Computed values

PBE+D2 run on Co2OS (space group P-4m2, tetragonal), spin-restricted finished: near-Fermi-level density of states (DOS, window half-width ≈ 0.4 eV) = 1.223 states/eV per atom